First-principles data

We ran ωB97X-D3(BJ) on the gas-phase ligand-exchange TS for TiH3F + SiH4 → TiH4 + SiH3F (S = 0 pathway) and found that its Si-F distance (forming bond) is 1.83 Å and its Si-F Mayer bond order (forming bond) is 0.56. When the gas-phase ligand-exchange TS for MoF5 + SiH2I2 → MoF4I + SiH2FI (S = 1/2 pathway) is calculated with ωB97X-D3(BJ), the Si-F distance (forming bond) is 1.81 Å and the Si-F Mayer bond order (forming bond) is 0.58. We ran B3LYP-D4/C-PCM on the first transition state in the aqueous cleavage of the Si-F bond of Si(OH)3-F by OH⁻ (2 further explicit waters, etchant at 1 mol/L, associative path; at this point: Si-O forms and H transfer) and found that its Si-F distance (bond to the leaving group) is 1.641 Å, its magnitude of the imaginary frequency is 149 cm-1, its Si-O distance (forming bond) is 2.509 Å and its angle between the forming bond and the bond to the leaving group is 177 degrees. We ran ωB97X-D3(BJ) on the product complex of the gas-phase ligand exchange GaF3 + SiH(CH3)3 → GaHF2 + SiF(CH3)3 (singlet) and found that its Si-F distance (bond that the reaction forms) is 1.69 Å and its Si-F Mayer bond order (bond that the reaction forms) is 0.79. When the reaction RhF6(g) + SiH3N(CH3)2(g) → Rh(N(CH3)2)F5(g) + SiH3F(g) (ligand exchange) is calculated with ωB97X-D3(BJ), the Si-F distance (new bond in the second product) is 1.61 Å, the Si-F Mayer bond order (new bond in the second product) is 1.06 and the Hirshfeld charge on the Si in the second product is 0.43 e. We ran ωB97X-D3(BJ) on the exit-channel complex of the gas-phase AlF3 + SiCl(CH3)3 → AlClF2 + SiF(CH3)3 ligand exchange (spin multiplicity 1) and found that its Si-F distance (bond that the reaction forms) is 1.72 Å and its Si-F Mayer bond order (bond that the reaction forms) is 0.70. When the gas-phase ligand-exchange TS for RuHF4 + SiH4 → RuH2F3 + SiH3F (S = 1/2 pathway) is calculated with ωB97X-D3(BJ) (remark: spin-contaminated), the Si-F distance (forming bond) is 2.08 Å and the Si-F Mayer bond order (forming bond) is 0.33. When the gas-phase ligand-exchange TS for MoF5 + SiCl4 → MoClF4 + SiCl3F (S = 1/2 pathway) is calculated with ωB97X-D3(BJ), the Si-F distance (forming bond) is 1.78 Å and the Si-F Mayer bond order (forming bond) is 0.67.